Calculated properties

Task: estimate the r2SCAN with HSE06 band edges result for Cr at an interstitial site in zinc-blende AlP (space group F4̄3m) (remark: a lower state may be missing; less sure for a partly filled d or f shell; a charge may not be stable).
Answer: double donor level (+1/+2) above E_v 0.27 eV and double donor level (+1/+2) below E_c 2.01 eV